Computed values

formula  space group  functional  N(E) within ~0.4 eV of E<sub>F</sub> [states/eV per atom]
Ag<sub>2</sub>CuInS<sub>4</sub>  C2, #5  N12  0.671
Zr<sub>3</sub>PtNiAgAl<sub>3</sub>  P-62m, #189  DFT-HSE06  0.355